First-principles data

When the point defect V_Se^{0} in Ca2CuAlAs2Se [No. 10] is calculated with r²SCAN, the ΔM_tot per vacancy is 0.00 μ_B.
We ran r²SCAN on Li3Ga3As4O12 [No. 18] and found that its V/N is 14.5 Å³/atom.
We ran r2SCAN+rVV10 on ZnBe2O3 [Cmc21] and found that its mass density is 4.47 g cm⁻³, its decomposition energy ΔE_d (compound minus competing phases) is 17 meV per atom and its E_coh is 5.55 eV/atom.
We ran r2SCAN+rVV10 on the (10-1) KAg2VO4 surface [No. 15] (against: CdTe) (remark: about 1.1 eV more on a face of like energy) and found that its semilocal IP is 4.08 eV and its electron affinity E_ea calculated with a semilocal XC functional is 2.07 eV.
When BiOI [No. 166] is calculated with r2SCAN+D4, the mass density is 7.57 g cm⁻³. In the lab, BiOI (tetragonal, P4/nmm) shows a density of 7.92 g/cm³ (298 K).
We ran r²SCAN on VTcSi4 [P6422] and found that its enthalpy of formation is -0.49 eV/atom.
When BeAu2O4 [Fddd] is calculated with HSE06, the calculated minimum direct energy gap is 2.26 eV and the calculated band gap with SOC is 2.20 eV.
We ran r2SCANh on Sr16Ti6IrNbO32 [No. 1] and found that its V/N is 13.7 Å³/atom.